Simulation summary

Compound; Space group; Case; Method; Remark; Result
Tl3NbSe4 (thallium niobium selenide); No. 217; -; PBE; -; "lattice parameter a 8.042 Å; crystallographic density Dx 6.525 g/cc; mean distance to the closest neighbouring atom 2.743 Å; smallest first-neighbour distance of niobium 2.419 Å; longest Nb–neighbour distance in the first coordination sphere 2.419 Å"
Li7TaAs4; C2/c; -; r2SCAN; -; atomic volume 18.5 Å3/atom
Cu3F3O4P; No. 146; -; vdW-DF-cx; -; DOS within ~0.4 eV of EF 0.523 states/eV per atom
SrMgNi4O8 (strontium magnesium nickel oxide); No. 119; alternating spin-up and spin-down (110) planes; PBEsol; -; atomic volume 11.9 Å3/atom
MoSSe; -; two-dimensional (2D) nanosheet, in-plane uniaxial ε = -0.75%, ⊥ shortest lattice translation; r²SCAN+rVV10; doubtful; electron affinity (EA) 4.36 eV
C5GeSi2; No. 8; -2% axial strain in the [100] direction; PBE; -; "strain-induced change in total energy 7.043 meV atom⁻¹; uniaxial stress σ (positive in tension) -11.74 GPa"
Sr2NiMoS6 (strontium nickel molybdenum sulfide); No. 225; -; r2SCAN; -; DOS within ~0.2 eV of EF 0.646 states/eV per atom
C8GeSi7; No. 156; +1% axial strain in the [0001] direction; PET-OMAD-S+D3(BJ) (machine-learned potential); -; "strain-induced change in total energy 1.670 meV atom⁻¹; uniaxial stress σ (positive in tension) 5.099 GPa"